Computed values

Formula	Space group	System	Method	Remark	Result
Cd2SnPbP4	No. 82	-	DFT-PBEsol	-	volume 25.8 Å³ per atom
VCo7	No. 187	neutral Co vacancy (Vac_{Co}) (site 1 of 3), 24-site supercell, μ_V at the V-rich limit	SOGGA	doubtful: it includes the strain energy of another functional's geometry	defect formation energy 2.68 eV
Y2Au2Bi (100) surface	No. 127	t_film = 7.9 Å	DFT-PBEsol	-	work function 3.71 eV
B19 TiAu (100) surface	No. 51	t_film = 18.4 Å	AM05	doubtful: it includes the strain energy of another functional's geometry	surface energy 1.94 J/m²